Calculated properties

Formula; Symmetry; Case; Functional; Energy of substitution [eV]
InGeTe; R-3m; Al substituting for In, 1 in 8; vdW-DF2; -0.58
ordered Sn₀.₂₅Si₀.₇₅; No. 156; Sn-site Al (site 2 of 2), 1 in 8; PET-OMAD-S (machine-learned potential); 0.09